First-principles data

layered hexagonal phase of Al0.83Sc0.17N with a gallium cation fraction of 16.7%, constrained to stay flat, zero pressure, one Al32Sc8Ga8N48 SQS by r²SCAN+rVV10 => average QTAIM atomic charge of Al 2.52 e, average QTAIM atomic charge of Ga 1.72 e, average QTAIM atomic charge of Sc 1.89 e, average QTAIM atomic charge of N -2.28 e
layered hexagonal (held flat) AlN with Zn on 25% of the cation sites and Si on 25% of the cation sites, stress-free, one quasi-random Al24Zn12Si12N48 cell by r²SCAN+rVV10 => average QTAIM atomic charge of Al 2.52 e, average QTAIM atomic charge of Zn 1.16 e, average QTAIM atomic charge of Si 3.14 e, average QTAIM atomic charge of N -2.34 e
Mg and Hf co-doped wurtzite AlN (8.33% and 8.33% of cation sites, respectively), (0001) thin film under -3% biaxial strain, one quasirandom Al40Mg4Hf4N48 supercell by r²SCAN+rVV10 => average QTAIM atomic charge of Al 2.50 e, average QTAIM atomic charge of Mg 1.69 e, average QTAIM atomic charge of Hf 2.30 e, average QTAIM atomic charge of N -2.42 e
wurtzite AlN with La on 16.7% of the cation sites, (0001) film at 0% biaxial strain, one quasi-random Al40La8N48 cell by r²SCAN+rVV10 => average QTAIM atomic charge of Al 2.48 e, average QTAIM atomic charge of La 1.81 e, average QTAIM atomic charge of N -2.37 e
layered hexagonal phase of Al0.67Sc0.33N with a gallium cation fraction of 8.33%, constrained to stay flat, zero pressure, one Al28Sc16Ga4N48 SQS by r²SCAN+rVV10 => average QTAIM atomic charge of Al 2.51 e, average QTAIM atomic charge of Sc 1.88 e, average QTAIM atomic charge of Ga 1.67 e, average QTAIM atomic charge of N -2.23 e
wurtzite AlN with Zn on 16.7% of the cation sites and Ti on 16.7% of the cation sites, stress-free, one quasi-random Al32Zn8Ti8N48 cell by r²SCAN+rVV10 => average QTAIM atomic charge of Al 2.50 e, average QTAIM atomic charge of Zn 1.11 e, average QTAIM atomic charge of Ti 2.04 e, average QTAIM atomic charge of N -2.19 e
(Al, Ta)-codoped t-ZrO2 (P42/nmc) with dopants on 6.25% and 6.25% of cation sites, respectively, -2% biaxial strain relative to the polar phase's (001) plane, lowest-energy orientation for this phase, one Zr28Al2Ta2O64 SQS cell by r²SCAN+rVV10 (remark: the tetragonal cell is distorted, and is tetragonal only on average) => average QTAIM atomic charge of Al 2.59 e, average QTAIM atomic charge of Zr 2.69 e, average QTAIM atomic charge of Ta 3.04 e, average QTAIM atomic charge of O -1.35 e
germanium-doped zinc blende Al0.75Sc0.25N, 18.8% of cation sites, with vacancy compensation on 6.25% of cation sites, zero pressure, one Al24Sc12Ge9N48 SQS by r²SCAN+rVV10 => average QTAIM atomic charge of Al 2.49 e, average QTAIM atomic charge of Sc 1.89 e, average QTAIM atomic charge of Ge 2.02 e, average QTAIM atomic charge of N -2.10 e